DFT results

formula & system & theory & remark & initial-state Bader charge of W (no core hole) [e] & W Bader charge (core-hole state, incl. hole charge) [e] \\
\hline
W(110) with one threefold-site O atom per two top-layer W atoms (2×1 periodicity) & surface W atom (bonded to O and 10 W, and to S of the adsorbate; 1.1 Å below the adsorbate-free surface's top heavy atom) beside reacted EtSH (split into C2H5S (on W) and H (on W)), adsorption density 0.88 nm⁻² & r²SCAN on r²SCAN+rVV10 geometries & other products may be lower & 0.57 & 0.01 \\